Calculated properties

monoclinic IrN2 (P2_1/c), -0.75% (100) biaxial strain; r²SCAN; conduction-band effective mass: 1.57 m₀
orthorhombic CdGeK2SSe3 (Cmm2); Hartree-Fock (remark: doubtful: it includes the strain energy of another functional's geometry); energy relative to the Cm ordering: 0.987 meV per atom
akimotoite (MgO3Si) (R-3), [1-100] axis strained uniaxially by -3%; r²SCAN; direction-averaged hole mass mh (harmonic mean): 1.609 m₀; ΔE vs. the undeformed cell: 10.45 meV per atom; uniaxial stress (+ tensile, − compressive): -12.53 GPa
UReB3 (P63/mmc), +2.4% uniaxial strain along [11-20], other dimensions held; optB86b-vdW; density of states N(E) averaged over approximately EF ± 0.2 eV: 0.781 states/eV per atom; ΔE vs. the undeformed cell: 10.90 meV per atom; uniaxial stress (+ tensile, − compressive): 12.56 GPa